First-principles data

r2SCAN predicts that cubic NaRb<sub>3</sub>O (Pm-3m, no. 221) has a ΔH<sub>f</sub> of -0.53 eV atom⁻¹.

r2SCAN gives Sr2AgO3 (Immm) a ΔH<sub>f</sub> of -2.11 eV atom⁻¹.

PBE predicts that tetragonal Os<sub>2</sub>CeSi<sub>2</sub> (I4/mmm, no. 139) has a ΔH<sub>f</sub> of -0.70 eV atom⁻¹.

r2SCAN predicts that hexagonal Cu<sub>2</sub>Rh<sub>3</sub>Sr (P6/mmm, no. 191) has a ΔH<sub>f</sub> of -0.12 eV atom⁻¹.

r2SCAN predicts that cubic NpUO<sub>6</sub> (Fm-3m, no. 225) has a ΔH<sub>f</sub> of -3.08 eV atom⁻¹.

r2SCAN gives Ce6CoSi3 (Immm) a ΔH<sub>f</sub> of -0.45 eV atom⁻¹.

PBE predicts that orthorhombic Al<sub>3</sub>Be<sub>2</sub>Cu<sub>3</sub>Ta<sub>4</sub> (Amm2, no. 38) has a ΔH<sub>f</sub> of -0.24 eV atom⁻¹.

r2SCAN predicts that BaFeO3 (I4/mmm) has a ΔH<sub>f</sub> of -2.21 eV atom⁻¹.

HSEsol predicts that GeSiC2 (I-42d) has a ΔH<sub>f</sub> of 0.02 eV atom⁻¹.

r2SCAN+U predicts that NaFeO2 (P213) has a ΔH<sub>f</sub> of -1.68 eV atom⁻¹. Measurements on NaFeO2 (phase not stated) find a formation enthalpy of -706.1 kJ/mol (298.15 K).

r2SCAN predicts that Cs2BiCuBr6 (Fm-3m) (no spin) has a ΔH<sub>f</sub> of -1.26 eV atom⁻¹.

r2SCAN gives cubic HoS (Fm-3m, no. 225) a ΔH<sub>f</sub> of -2.26 eV atom⁻¹.